crystal  space group  system  functional  remark  result
skippenite (Bi2Se2Te)  R-3m  Ge substituting for Bi, 1 in 14  LDA  doubtful  total spin moment per cell 0.061 μB; maximum atom-resolved spin moment 0.004 μB
Ga$_4$AlAs$_5$(010) surface  Cm  film 6.0 angstroms in thickness  PET-OMat-S (machine-learned potential)  -  surface energy σ 0.6 J/m²
Fe$_3$PtPdNi  Amm2  -  EAM (force field)  -  lowest Γ-point phonon frequency excluding acoustic modes (imaginary reported as negative) 109.4 1/cm
HfSSe  P3m1  isolated sheet, 1 ML  PET-OMAD-S+D3(BJ) (machine-learned potential)  -  cleaving energy 0.7 J/m²
Ge$_2$SbGaTe$_5$  P3m1  -  vdW-DF-cx  -  density of states N(E) averaged over approximately E$_F$ ± 0.4 eV 0.322 states/eV per atom
ordered In0.5Ga0.5AlO3  R3  -  PBEsol  -  theoretical VBM–CBM gap 3.1 eV
ScGe$_2$NbO$_8$  I$\bar{4}$  antimony dopant on a germanium site (Sb$_\text{Ge}$) (site 1 of 2), 1/4 substitution  r2SCAN+D3(BJ)  doubtful: it includes the strain energy of another functional's geometry  substitution energy E$_{sub}$ 2.5 eV
InGaAsSb(11$\bar{2}$0) surface  R3m  film 6.5 angstroms in thickness  PBEsol  -  average nearest-neighbor distance 2.573 Å; vertical distance between the film's topmost and bottommost nuclei 5.176 Å; smallest interatomic separation 2.472 Å